DFT results

At the r²SCAN level, indium-site tungsten complexed with a vacancy on the indium sublattice in bixbyite In2O3 in Ia-3 (charge 0, on the In site with 6 O at 2.18 Å and the In site with 6 O at 2.13 to 2.23 Å) (remark: such values missed their lab check, which had only other elements) shows an In 3d E_B(defective) − E_B(pristine) in the initial-state picture for an atom 2.9 Å from the defect centre of 0.09 eV, an In 3d E_B(defective) − E_B(pristine) in the initial-state picture for an atom 3.0 Å from the defect centre of 0.06 eV, an In 3d E_B(defective) − E_B(pristine) in the initial-state picture for an atom 3.2 Å from the defect centre of 0.36 eV, an initial-state In 3d core-level binding-energy shift relative to the perfect crystal, averaged over 2 atoms 4.4 Å from the defect center of -0.53 eV and an In 3d E_B(defective) − E_B(pristine) in the initial-state picture for an atom 5.0 Å from the defect centre of -0.61 eV.